Computed values

rev-vdW-DF2 predicts that zinc-blende InAs (space group F-43m) has a formation enthalpy of -0.21 eV/atom. Experimentally, it has a formation enthalpy of -13.5 kcal/mol (298 K).
DFT-r2SCAN gives LiBAs (space group P3̄m1) a formation enthalpy of -0.14 eV/atom.
DFT-r2SCAN gives Sc₂Ca₃Si₃O₁₂ (space group Ia3̄d) a formation enthalpy of -3.46 eV/atom.
DFT-r2SCAN gives GaCu₂Ca (space group Pnma) a formation enthalpy of -0.28 eV/atom.
r2SCAN+rVV10 predicts that YIn11N12 (space group Pmc21) has a formation enthalpy of -0.28 eV/atom.
DFT-HSE06 gives Nb₄MgNa₂O₈ (space group R3̄m) a formation enthalpy of -2.42 eV/atom.
PBE0 gives CaFe2O4-type La₂BaO₄ a formation enthalpy of -3.29 eV/atom.
DFT-r2SCAN gives Al₄HfC₄ (space group P3̄m1) a formation enthalpy of -0.40 eV/atom.